At the PBEsol ΔSCF on r²SCAN+rVV10 geometries level, an N atom (in a molecule with no bond to the surface; bonded to 2 C and Zr; accepting an H bond from N; one of 3 alike) of intact adsorbed ZrCp(NMe2)3 on β-Si3N4 (0001) facet functionalized with NH2 at 6.0/nm² and NH at 6.0/nm² (θ = 0.67 nm⁻²) (remark: its lab check passed, but had no case like this) shows a N 1s BE (vs. E_vac of the adsorbate-free surface, one-point calibration to experiment) of 402.40 eV and a XPS chemical shift of N 1s from the substrate component of 1.85 eV. At the HSE06 ΔSCF on r²SCAN+rVV10 geometries level, an N atom (in C8H25N4Sn; bonded to 2 C and Sn, and to Hf of the surface) of reacted Sn(NMe2)4 (turned into C8H25N4Sn (with H from the slab, on Hf and O)) on (001)-oriented monoclinic HfO2 after surface hydroxylation (7.6 × 10¹⁴ OH/cm² in bridging sites) (θ = 0.95 nm⁻²) (remark: its lab check passed, but had no case like this; other products may be lower) shows a N 1s BE (vs. E_vac of the adsorbate-free surface, one-point calibration to experiment) of 403.39 eV.